Relaxed structures from a DFT study of a regular Si-O bond near the interface of Al2O3 on 4H-SiC(0001)

They can include metastable forms and reference structures, such as a clean host or a free molecule. Learned potentials proposed many of the starting structures, and made any amorphous part.

A reaction's end (Al50C75H6O81Si75), relaxed in HSE06:
287
Lattice="11.0974 0 0 -0.4268 11.0892 0 0.2194 0.2714 24.2736" pbc="T T T"
C 8.167 0.794 0.125
C 10.315 3.08 0.229
C 7.303 3.743 0.219
C 4.272 4.435 0.183
C 6.474 6.653 0.231
C 0.426 8.206 0.209
C 5.576 9.624 0.186
C 0.047 0.089 0.289
C 5.164 1.516 0.321
C 3.421 7.515 0.281
C 8.668 8.911 0.257
C 2.578 10.477 0.271
C 2.205 2.335 0.373
C 1.28 5.233 0.368
C 9.45 5.977 0.431
Si 6.475 0.263 0.807
Si 8.596 2.518 0.797
Si 4.728 6.189 0.773
Si 6.884 8.399 0.796
Si 0.45 1.838 0.886
Si 5.597 3.268 0.851
Si 7.721 5.447 0.908
Si 1.693 7.013 0.868
Si 3.91 9.209 0.906
Si 0.864 9.897 0.884
Si 8.991 10.679 0.858
Si 3.48 1.071 0.986
Si 2.625 4.054 1.004
Si 9.904 7.698 0.991
Si 10.697 4.739 1.058
C 6.461 0.298 2.726
C 8.591 2.523 2.728
C 4.727 6.226 2.709
C 6.898 8.44 2.715
C 3.464 1.06 2.829
C 0.483 1.805 2.78
C 5.594 3.271 2.754
C 2.608 4.027 2.849
C 7.724 5.472 2.792
C 1.741 6.969 2.775
C 9.873 7.707 2.845
C 3.881 9.207 2.779
C 0.906 9.926 2.776
C 9.015 10.669 2.756
C 10.71 4.743 2.888
Si 1.747 0.56 3.418
Si 9.861 1.305 3.394
Si 6.884 2.03 3.366
Si 3.904 2.792 3.435
Si 8.988 4.236 3.434
Si 6.009 4.998 3.389
Si 3.038 5.762 3.416
Si 8.152 7.206 3.408
Si 5.177 7.95 3.357
Si 2.178 8.693 3.41
Si 10.291 9.443 3.417
Si 7.308 10.164 3.376
Si 4.336 10.913 3.412
Si 0.902 3.513 3.462
Si 0.053 6.48 3.462
C 1.753 0.561 5.305
C 9.864 1.307 5.294
C 6.877 2.036 5.274
C 3.895 2.784 5.317
C 0.905 3.515 5.336
C 9.001 4.25 5.319
C 6.014 5.002 5.286
C 3.038 5.748 5.307
C 0.052 6.477 5.337
C 8.151 7.216 5.299
C 5.171 7.954 5.266
C 2.183 8.691 5.303
C 10.293 9.444 5.303
C 7.304 10.168 5.275
C 4.321 10.913 5.298
Si 6.455 0.311 5.909
Si 3.464 1.054 5.921
Si 0.474 1.789 5.936
Si 8.575 2.528 5.927
Si 5.608 3.277 5.917
Si 2.614 4.02 5.938
Si 10.714 4.748 5.946
Si 7.722 5.492 5.923
Si 4.745 6.237 5.92
Si 1.759 6.97 5.945
Si 9.86 7.715 5.926
Si 6.872 8.449 5.913
Si 3.894 9.186 5.917
Si 0.904 9.923 5.928
Si 9.007 10.67 5.915
C 6.446 0.31 7.794
C 3.463 1.057 7.803
C 0.479 1.788 7.818
C 8.571 2.532 7.816
C 5.61 3.283 7.803
C 2.613 4.018 7.823
C 10.715 4.748 7.828
C 7.732 5.5 7.804
C 4.747 6.237 7.807
C 1.758 6.961 7.829
C 9.862 7.718 7.802
C 6.868 8.452 7.8
C 3.89 9.19 7.81
C 0.908 9.916 7.809
C 9.005 10.672 7.8
Si 8.14 0.802 8.435
Si 5.176 1.553 8.416
Si 2.192 2.289 8.441
Si 10.283 3.016 8.438
Si 4.326 4.511 8.436
Si 9.436 5.998 8.445
Si 6.456 6.726 8.447
Si 3.466 7.466 8.446
Si 0.472 8.191 8.446
Si 8.574 8.944 8.431
Si 2.609 10.425 8.443
Si 10.723 11.144 8.429
Si 7.31 3.792 8.455
Si 1.324 5.236 8.467
Si 5.596 9.679 8.454
C 8.12 0.797 10.33
C 5.175 1.566 10.285
C 2.199 2.296 10.346
C 10.272 3.001 10.319
C 4.327 4.506 10.329
C 9.45 6.015 10.317
C 6.458 6.727 10.326
C 3.46 7.465 10.337
C 0.48 8.178 10.337
C 8.568 8.951 10.306
C 2.608 10.438 10.345
C 10.728 11.129 10.311
C 7.319 3.814 10.371
C 1.317 5.219 10.381
C 5.585 9.679 10.363
Si 3.487 1.078 10.942
Si 0.478 1.773 10.895
Si 8.555 2.518 10.891
Si 5.618 3.28 10.915
Si 2.626 4.017 10.943
Si 4.761 6.239 10.933
Si 9.852 7.739 10.947
Si 3.878 9.187 10.948
Si 0.908 9.895 10.946
Si 8.999 10.665 10.895
Si 6.405 0.32 10.97
Si 10.668 4.738 10.962
Si 7.771 5.568 11.03
Si 1.76 6.943 10.953
Si 6.87 8.441 10.992
H 0.523 1.719 12.366
H 4.734 6.213 12.424
O 10.496 4.663 12.548
O 9.082 10.722 12.529
O 6.195 0.41 12.611
O 3.627 1.164 12.615
O 8.438 2.444 12.554
O 5.601 3.182 12.585
O 2.79 4.021 12.624
O 7.937 5.765 12.648
O 1.885 6.916 12.605
O 9.741 7.913 12.599
O 6.902 8.325 12.591
O 3.762 9.288 12.602
O 0.903 9.694 12.59
Al 4.022 2.888 13.538
Al 8.084 7.425 13.543
Al 4.256 10.874 13.497
Al 2.083 8.517 13.641
Al 6.885 2.286 13.704
Al 9.339 3.954 13.686
Al 10.162 9.421 13.681
Al 9.565 0.978 13.766
Al 2.589 5.394 13.944
H -0.078 6.279 13.982
O 10.358 2.527 14.108
H 0.164 6.869 14.375
O 10.455 11.069 14.436
O 7.958 0.989 14.593
O 5.098 1.868 14.605
O 7.689 3.713 14.561
O 8.699 8.882 14.612
O 2.752 10.13 14.602
O 3.958 4.361 14.726
O 2.894 7.06 14.721
O 0.528 8.835 14.784
O 2.013 1.599 14.89
O 1.302 4.486 14.949
Al 1.074 10.967 14.882
Al 0.714 2.743 15.064
O 5.174 10.435 15.137
O 9.755 4.958 15.155
O 7.702 6.769 15.24
Al 7.947 5.064 15.731
Al 6.689 11.165 15.789
Al 0.167 5.457 15.929
Al 3.841 9.599 16.067
Al 4.73 1.361 16.246
Al 8.17 8.358 16.224
Al 4.441 4.375 16.419
Al 2.846 7.15 16.48
O 10.96 2.362 16.636
O 0.981 6.874 16.616
Al 0.395 8.614 16.624
O 0.588 10.652 16.646
O 6.226 4.352 16.751
O 4.538 7.99 16.822
O 6.393 1.376 16.88
O 2.323 8.868 16.855
O 7.381 10.005 16.904
O 3.489 11.098 17.033
O 4.045 2.759 17.133
O 9.721 8.456 17.149
O 3.252 5.52 17.257
O 8.833 5.042 17.363
Al 0.243 0.93 17.575
O 0.341 4.697 17.61
Al 6.853 2.93 17.695
Al 10.03 3.565 17.72
O 7.292 7.446 17.71
Al 1.938 10.435 17.86
O 8.534 2.594 18.064
Al 5.631 7.776 18.205
O 1.856 1.087 18.383
Al 1.863 5.167 18.398
Al 8.622 6.462 18.376
Al 3.275 2.114 18.585
O 0.586 9.043 18.632
O 9.671 11.213 18.558
Al 7.131 10.303 18.686
O 5.549 9.476 18.89
Al 9.901 9.059 18.977
O 10.626 2.62 19.227
O 2.365 3.554 19.198
Al 9.155 1.454 19.393
O 6.168 3.455 19.36
O 9.809 7.231 19.422
O 2.703 9.984 19.356
O 7.373 0.805 19.547
O 4.601 1.186 19.484
O 5.358 6.454 19.516
O 8.197 9.299 19.621
O 1.693 6.424 19.679
Al 4.312 10.465 19.674
O 8.118 5.521 19.798
Al 1.783 8.411 19.845
Al 6.467 5.11 19.956
Al 0.999 2.842 20.114
Al 5.916 2.049 20.459
O 3.375 8.116 20.621
Al 9.425 6.294 20.934
O 1.511 1.374 21.049
O 10.211 9.694 20.975
Al 4.428 6.883 21.063
O 9.613 1.156 21.201
O 0.673 4.178 21.2
Al 1.504 5.808 21.425
Al 8.517 9.189 21.42
O 4.511 10.319 21.439
Al 11.149 0.264 21.499
O 1.371 9.087 21.527
O 4.416 2.556 21.611
O 3.421 5.468 21.61
O 11.022 6.845 21.734
O 8.282 7.403 21.729
O 7.202 2.34 21.793
O 6.434 5.142 21.793
O 5.727 7.871 21.857
O 9.243 4.698 22.027
Al 3.028 9.329 22.045
O 7.263 10.358 21.973
Al 2.977 1.446 22.134
Al 8.255 0.942 22.382
Al 7.654 3.958 22.527
Al -0.012 8.531 22.527
Al 5.747 9.59 22.494
Al 3.942 4.066 22.626
Al 6.883 6.783 22.577
Al 10.837 4.22 22.745
O 2.759 10.966 23.045
O 3.537 8.063 23.145
O 9.356 9.152 23.136
O 0.383 0.356 23.15
O 2.609 2.818 23.192
O 1.224 5.266 23.229
H 5.358 1.784 23.501
H 9.721 6.295 23.617

A reaction's end (Al50C75H6O81Si75), relaxed in HSE06:
287
Lattice="11.0974 0 0 -0.4268 11.0892 0 0.2194 0.2714 24.2736" pbc="T T T"
C 8.172 0.775 0.122
C 10.32 3.056 0.203
C 7.312 3.727 0.211
C 4.279 4.416 0.169
C 6.479 6.636 0.223
C 0.429 8.187 0.199
C 8.67 8.89 0.248
C 5.579 9.606 0.182
C 0.048 0.064 0.28
C 5.171 1.492 0.307
C 1.282 5.21 0.345
C 3.418 7.491 0.258
C 2.577 10.458 0.275
C 2.212 2.314 0.357
C 9.456 5.956 0.416
Si 6.482 0.242 0.8
Si 8.603 2.497 0.783
Si 5.606 3.246 0.832
Si 4.733 6.168 0.754
Si 6.888 8.38 0.786
Si 0.456 1.814 0.863
Si 7.728 5.427 0.893
Si 1.695 6.988 0.851
Si 3.914 9.184 0.891
Si 0.867 9.875 0.881
Si 8.994 10.658 0.852
Si 3.487 1.049 0.975
Si 2.631 4.031 0.984
Si 10.701 4.713 1.034
Si 9.908 7.676 0.978
C 6.473 0.269 2.717
C 8.605 2.492 2.712
C 5.607 3.24 2.735
C 4.738 6.199 2.688
C 6.91 8.412 2.703
C 9.025 10.639 2.747
C 3.478 1.031 2.816
C 0.494 1.773 2.757
C 2.621 3.996 2.828
C 7.737 5.443 2.776
C 1.753 6.937 2.755
C 9.885 7.678 2.829
C 3.893 9.176 2.764
C 0.917 9.897 2.767
C 10.723 4.709 2.865
Si 5.191 7.919 3.341
Si 1.762 0.531 3.4
Si 9.876 1.273 3.379
Si 6.899 1.999 3.351
Si 3.919 2.761 3.416
Si 0.917 3.478 3.437
Si 9.002 4.203 3.412
Si 6.021 4.967 3.365
Si 3.052 5.729 3.392
Si 0.065 6.447 3.438
Si 8.164 7.176 3.388
Si 2.191 8.661 3.392
Si 10.303 9.413 3.403
Si 7.321 10.134 3.366
Si 4.35 10.882 3.399
C 5.193 7.915 5.249
C 1.776 0.528 5.284
C 9.886 1.267 5.28
C 6.898 1.997 5.259
C 3.917 2.746 5.295
C 0.93 3.47 5.31
C 9.021 4.208 5.295
C 6.03 4.961 5.258
C 3.062 5.705 5.279
C 0.073 6.436 5.31
C 8.172 7.177 5.276
C 2.204 8.655 5.281
C 10.314 9.408 5.286
C 7.326 10.131 5.266
C 4.343 10.875 5.284
Si 6.478 0.273 5.899
Si 3.487 1.018 5.905
Si 0.497 1.748 5.923
Si 8.597 2.486 5.91
Si 5.628 3.237 5.896
Si 2.638 3.977 5.914
Si 10.74 4.701 5.908
Si 7.737 5.448 5.884
Si 4.766 6.195 5.896
Si 1.786 6.926 5.907
Si 9.883 7.678 5.896
Si 6.897 8.408 5.894
Si 3.916 9.146 5.897
Si 0.928 9.893 5.902
Si 9.031 10.631 5.904
C 6.476 0.264 7.786
C 3.494 1.018 7.786
C 0.507 1.739 7.81
C 8.599 2.48 7.801
C 5.635 3.235 7.782
C 2.642 3.968 7.799
C 10.751 4.69 7.781
C 7.748 5.445 7.755
C 4.775 6.189 7.785
C 1.798 6.908 7.778
C 9.896 7.673 7.77
C 6.903 8.404 7.782
C 3.92 9.143 7.788
C 0.943 9.887 7.777
C 9.037 10.626 7.793
Si 8.173 0.75 8.437
Si 5.205 1.508 8.407
Si 2.22 2.243 8.433
Si 10.312 2.966 8.42
Si 7.335 3.737 8.422
Si 4.352 4.462 8.415
Si 1.357 5.191 8.425
Si 9.461 5.929 8.355
Si 6.486 6.676 8.411
Si 3.495 7.417 8.42
Si 0.531 8.152 8.374
Si 8.61 8.9 8.415
Si 5.626 9.628 8.432
Si 2.647 10.387 8.422
Si -0.345 11.094 8.431
C 9.47 5.919 10.194
C 0.569 8.139 10.228
C 8.16 0.732 10.341
C 5.213 1.52 10.28
C 2.226 2.248 10.347
C 10.3 2.949 10.308
C 7.345 3.755 10.336
C 4.353 4.454 10.31
C 1.353 5.174 10.332
C 6.497 6.667 10.298
C 3.495 7.41 10.317
C 8.621 8.89 10.314
C 5.628 9.61 10.333
C 2.662 10.4 10.317
C 10.763 11.07 10.327
Si 9.953 7.629 10.746
Si 3.526 1.038 10.946
Si 0.503 1.722 10.895
Si 8.578 2.468 10.884
Si 5.646 3.233 10.905
Si 2.648 3.976 10.931
Si 10.708 4.7 10.897
Si 7.813 5.496 10.938
Si 4.793 6.184 10.904
Si 1.789 6.892 10.922
Si 3.916 9.134 10.921
Si 0.969 9.833 10.927
Si 9.043 10.604 10.945
Si 6.431 0.25 10.965
Si 6.914 8.378 10.955
H 10.139 7.505 12.157
H 0.503 1.691 12.374
H 4.78 6.169 12.396
O 8.44 2.434 12.546
O 10.549 4.752 12.479
O 1.059 9.631 12.538
O 6.176 0.25 12.577
O 3.672 1.146 12.621
O 5.627 3.194 12.578
O 2.789 4.012 12.612
O 7.982 5.654 12.594
O 1.867 6.861 12.589
O 6.925 8.245 12.567
O 3.795 9.209 12.583
O 9.06 10.699 12.597
Al 4.254 10.807 13.465
Al 4.024 2.909 13.551
Al 7.808 7.165 13.571
Al 2.153 8.563 13.564
Al 9.49 1.212 13.712
Al 9.363 4.216 13.663
Al 6.881 2.444 13.823
Al 2.539 5.444 13.915
H 10.151 7.256 13.896
O 9.428 7.884 13.88
O 10.307 2.747 14.115
Al 9.744 9.654 14.119
O 10.741 0.216 14.53
O 7.913 1.139 14.597
O 5.168 2.017 14.644
O 7.736 3.881 14.566
O 2.75 10.13 14.578
O 3.934 4.437 14.707
O 2.852 7.143 14.695
O 1.952 1.631 14.809
O 0.352 9.111 14.861
Al 0.978 10.988 14.882
Al 0.69 2.8 15.042
O 1.246 4.579 14.95
O 9.742 5.358 15.03
O 8.112 9.593 14.954
O 5.177 10.475 15.101
O 7.463 6.874 15.292
Al 6.922 10.845 15.513
Al 7.882 5.179 15.791
Al 0.125 5.524 15.987
Al 3.836 9.664 16.059
Al 4.906 1.39 16.27
Al 4.446 4.43 16.398
Al 7.963 8.469 16.369
O 0.916 6.983 16.531
Al 2.794 7.232 16.458
O 10.942 2.463 16.631
Al 0.33 8.713 16.667
O 0.566 10.795 16.696
O 6.257 4.453 16.763
O 4.502 8.054 16.842
O 2.288 8.956 16.852
O 6.475 1.48 16.97
O 3.521 11.169 17.015
O 4.088 2.813 17.105
O 9.608 8.526 17.127
O 7.136 10.014 17.084
O 3.227 5.588 17.23
O 8.906 5.12 17.312
Al 0.237 1.066 17.652
Al 6.869 2.997 17.732
O 0.358 4.772 17.654
Al 10.062 3.616 17.776
O 7.221 7.436 17.77
Al 1.958 10.554 17.819
O 8.553 2.735 18.22
Al 5.561 7.822 18.259
O 1.894 1.197 18.4
Al 1.909 5.193 18.426
Al 8.611 6.507 18.381
Al 3.346 2.176 18.56
O 0.512 9.045 18.605
O 9.659 11.245 18.576
Al 6.994 10.372 18.788
Al 9.834 9.158 18.979
O 5.461 9.473 19.027
O 10.732 2.558 19.175
O 2.434 3.608 19.213
Al 9.149 1.481 19.426
O 6.131 3.503 19.378
O 9.765 7.296 19.428
O 2.613 10.05 19.353
O 4.596 1.203 19.502
O 5.31 6.482 19.55
O 7.344 0.874 19.635
O 8.131 9.359 19.64
O 1.688 6.457 19.682
Al 4.221 10.487 19.727
O 8.107 5.529 19.772
Al 1.729 8.459 19.824
Al 6.442 5.151 19.967
Al 1.08 2.827 20.098
Al 5.944 2.062 20.451
O 3.341 8.175 20.602
Al 9.408 6.318 20.923
O 10.174 9.728 20.951
O 1.531 1.369 21.068
Al 4.377 6.933 21.089
O 9.624 1.206 21.214
O 0.674 4.17 21.165
Al 1.486 5.814 21.415
Al 8.494 9.204 21.418
Al 11.152 0.277 21.49
O 1.331 9.112 21.522
O 4.461 10.356 21.483
O 4.431 2.565 21.617
O 3.402 5.488 21.615
O 11.007 6.853 21.722
O 8.253 7.416 21.712
O 7.205 2.367 21.812
O 6.436 5.164 21.799
O 5.702 7.899 21.871
O 9.245 4.708 22.006
O 7.251 10.383 21.983
Al 3.01 1.443 22.131
Al 2.984 9.336 22.062
Al 8.255 0.965 22.382
Al 7.657 3.977 22.521
Al -0.029 8.533 22.53
Al 5.733 9.617 22.491
Al 3.941 4.072 22.61
Al 6.863 6.801 22.57
Al 10.834 4.197 22.712
O 0.349 0.292 23.144
O 3.497 8.03 23.119
O 9.347 9.129 23.125
O 2.719 10.962 23.058
O 2.611 2.814 23.18
O 1.209 5.253 23.207
H 5.37 1.76 23.488
H 9.727 6.274 23.602
